According to VASP (PBEsol), Mo Σ5(210) grain boundary with two B atoms has a γGB of -3.26 J/m², a work of separation of 5.93 J/m² and a grain boundary expansion of 0.730 Å.